Computed values

Crystal, Case, Theory, Remark, Result
insertion reaction RuCl2(CO)3 + SiF2 → Ru(SiClF2)Cl(CO)3 in the gas phase, -, ωB97M-V//ωB97X-D3(BJ), this method missed its lab check on transition metals' reaction enthalpies, enthalpy of reaction at 298 K -278.6 kJ/mol; free enthalpy of reaction ΔrG at 100 °C and 1 bar -211.8 kJ/mol; free enthalpy of reaction ΔrG at 200 °C and 1 bar -193.3 kJ/mol; free enthalpy of reaction ΔrG at 300 °C and 1 bar -174.8 kJ/mol; free enthalpy of reaction ΔrG at 400 °C and 1 bar -156.4 kJ/mol
"gas-phase protonolysis of the hfac ligand of Rh(hfac)(CO)2 by HCl, forming RhCl(CO)2 and Hhfac", "Hhfac: hexafluoroacetylacetone (enol), hfac: hexafluoroacetylacetonate", r2SCAN-D4//ωB97X-D3(BJ), the same calculation in ωB97M-V missed its lab check on transition metals' reaction enthalpies, enthalpy of reaction at 298 K 86.4 kJ/mol
protonolysis reaction Ta(NH2)F4(g) + NH3(g) → Ta(NH2)2F3(g) + HF(g), -, CCSD(T)//ωB97X-D3(BJ), the same calculation in ωB97M-V missed its lab check on transition metals' reaction enthalpies, enthalpy of reaction at 298 K 68.4 kJ/mol
the gas-phase oxidative addition Ru(dmbd)(CO)2 + GeH4 → RuH(GeH3)(dmbd)(CO)2, "dmbd: 2,3-dimethylbutadiene", ωB97M-V//ωB97X-D3(BJ), this method missed its lab check on transition metals' reaction enthalpies; the bond is only partly broken in the product, enthalpy of reaction at 298 K -112.4 kJ/mol; free enthalpy of reaction ΔrG at 100 °C and 1 bar -50.9 kJ/mol; free enthalpy of reaction ΔrG at 200 °C and 1 bar -34.6 kJ/mol; free enthalpy of reaction ΔrG at 300 °C and 1 bar -18.5 kJ/mol; free enthalpy of reaction ΔrG at 400 °C and 1 bar -2.7 kJ/mol
gas-phase protolysis NbH3Cp2 + HCl → NbH2Cp2Cl + H2, -, ωB97M-V//ωB97X-D3(BJ), this method missed its lab check on transition metals' reaction enthalpies, enthalpy of reaction at 298 K -65.7 kJ/mol; free enthalpy of reaction ΔrG at 100 °C and 1 bar -57.9 kJ/mol; free enthalpy of reaction ΔrG at 200 °C and 1 bar -56.0 kJ/mol; free enthalpy of reaction ΔrG at 300 °C and 1 bar -54.2 kJ/mol; free enthalpy of reaction ΔrG at 400 °C and 1 bar -52.6 kJ/mol
BHCl2 + SiH4 → BH2Cl + SiH3Cl (gas-phase ligand exchange), -, r2SCAN-D4//ωB97X-D3(BJ), not checked against measurements, enthalpy of reaction at 298 K 7.2 kJ/mol
HfF4 + SiH2I2 → HfF3I + SiH2FI (gas-phase ligand exchange), -, ωB97M-V//ωB97X-D3(BJ), not checked against measurements, enthalpy of reaction at 298 K -16.6 kJ/mol; free enthalpy of reaction ΔrG at 100 °C and 1 bar -22.5 kJ/mol; free enthalpy of reaction ΔrG at 200 °C and 1 bar -24.0 kJ/mol; free enthalpy of reaction ΔrG at 300 °C and 1 bar -25.4 kJ/mol; free enthalpy of reaction ΔrG at 400 °C and 1 bar -26.7 kJ/mol
gas-phase reaction MoH2Cp2 + cyclo[NHSiH2NHSiH2] → MoH(cyclo[NSiH2NHSiH2])Cp2 + H2, second reactant: a molecular model of a silazane ring of two Si; surface modeled: silicon nitride, r2SCAN-D4//ωB97X-D3(BJ), not checked against measurements; a structure keeps a stray imaginary mode, enthalpy of reaction at 298 K 19.0 kJ/mol